Calculated properties

| compound | space group | case | theory | result |
|---|---|---|---|---|
| Cs2IrCl4Br2 | I4/mmm | - | DFT-HSE06 | largest local magnetic moment (spin contribution) 0.692 μB |
| tetragonal BaFe2As2 | I4/mmm | - | DFT-PBEsol | N(E) within ~0.2 eV of E_F 0.681 states/eV per atom |
| tungsten gallium aluminum germanide W3GaAl3Ge2 | C2 | (001) slab, t_film = 20.0 Å | optPBE-vdW | calculated bandgap 0.00 eV |
| Ir-Co compound IrCo2 | C2/m | - | DFT-PBEsol | shortest nearest-neighbor distance 2.457 Å |